harmonic transition-state theory on r2SCAN+rVV10//rev-vdW-DF2 predicts that the reaction Ru(cymene)* → Ru(cyclo[C(C(CH3)2)CHCHC(CH3)CHCH])* + H* on Ru(10-11) (cymene: p-cymene) (remark: the same calculation in rev-vdW-DF2 missed its lab check on barriers; an adsorbate's ring lies on the surface, and has nearly left its metal) has a log10 of the site-normalized backward rate constant in s⁻¹ at unit coverages, 300 °C of -1.5. harmonic transition-state theory on r2SCAN+rVV10//rev-vdW-DF2 gives the conversion of adsorbed NH₃ and adsorbed fluorine into adsorbed NH₂ and adsorbed HF on Pt(111) (remark: the same calculation in rev-vdW-DF2 missed its lab check on barriers) a log10 of the site-normalized backward rate constant in s⁻¹ at unit coverages, 300 °C of 7.3.